DFT results

[r²SCAN] RbAgI2 [I-4m2]: E_form = -1.13 eV atom⁻¹
[PBEsol] Cd2Hg2Zn4SeS7 [Pm]: effective mass of electrons = 0.09 m_e
[LDA] titanium palladium aluminum antimonide (Ti2Pd2AlSb) [I-42d], (110) slab, 8.5 Å thick film: work function Φ = 4.05 eV
[PBEsol] Cr-Ir-Rh compound CrIr2Rh [Ama2]: E_form = -0.21 eV atom⁻¹
[r²SCAN] barium osmium antimonide (BaOs4Sb12) [Im-3], neutral Xe at an interstitial site, supercell of 34 atoms (remark: doubtful: the cell, or its vacuum, may be too small for this result): maximum host-atom displacement = 1.326 Å
[r²SCAN] double perovskite MgLa2GeO6, Na on the La site, 1-in-8 replacement (remark: doubtful: it includes the strain energy of another functional's geometry): substitution energy E_sub = 9.03 eV
[PBEsol] Ti4C2GeSn [P-6m2]: volume = 13.8 Å³/atom
[HSE06] Tl2GeF6 [Fm-3m]: effective mass of electrons = 0.54 m_e
[HSE03] francium cadmium iodide (FrCdI3) [C2/m], (001) slab, 6.1 Å thick film: CBM depth below vacuum = 2.44 eV
[SOGGA] Y2Sc2Ge2N [I4/mmm], (100) surface, 10.6 Å film: work function Φ = 3.28 eV
[HSE06] Sc3FeC3 [Cmcm], neutral Sc vacancy (site 1 of 2), 28-atom cell, from the pure elements (remark: doubtful: it includes the strain energy of another functional's geometry): energy of formation = 4.68 eV
[r2SCAN-L] WSTe, neutral Te-on-W antisite (12-fold site) in a sheet, pure-element reservoirs, 36-atom supercell (remark: doubtful: it includes the strain energy of another functional's geometry): energy of formation = 5.44 eV